{"compound": "Li1 Na1 Nb2 O6", "space_group": "Pc", "method": "DFT-r2SCAN", "E_form [eV per atom]": -2.75}